Calculated properties

In-substituted ZnO (P63mc, Zn-site dopant fraction 6.25%, dopant concentration 2.6×10²¹ cm⁻³) (periodic dopants in charge state q = 0, undoped lattice parameters from r2SCAN, w/o SOC) was studied in LAK on r²SCAN geometries (remark: the same calculation in HSE06 missed its lab check), where its m*_opt (electrons) equals 0.601 m_e and its unscreened plasma frequency equals 2.46 eV. 0.781 at.% P-substituted Ge (Fd-3m, impurity density 3.4×10²⁰ cm⁻³) (periodic dopants in the neutral charge state, undoped r2SCAN lattice vectors, spin-orbit effects omitted, bottom of the conduction band taken at L) was studied in HSE06 on r²SCAN geometries (remark: this method missed its lab check; the mass is rough, as the band is strongly mixed; the sampled k-points may miss some valleys), where its m*_opt (electrons) equals 0.152 m_e and its unscreened plasma frequency equals 1.76 eV. 4H-SiC:As (P63mc, 0.781% of Si sites, [As] = 3.8×10²⁰ cm⁻³) (charge-neutral periodic doping, quasicubic site bonded to 4 carbon atoms, cell fixed to the undoped r2SCAN lattice, dopant site symmetry 3m, no spin-orbit interaction) was studied in TASK on r²SCAN geometries (remark: the same calculation in HSE06 missed its lab check; another form is close in energy, and other methods may prefer it), where its m*_opt (electrons) equals 0.403 m_e and its unscreened plasma frequency equals 1.14 eV. In2O3 (Ia-3) with H on 4.17% of the O sites (1.9×10²¹ cm⁻³) (periodic array of neutral dopants, at the undoped r2SCAN lattice, no spin-orbit coupling) was studied in r2SCAN (remark: the same calculation in HSE06 missed its lab check), where its m*_opt (electrons) equals 0.557 m_e and its unscreened plasma frequency equals 2.17 eV.